Calculated properties

- B4N2PAs in R3m, +2.4% uniaxial strain along [11-20]: HSE volume 9 Å³/atom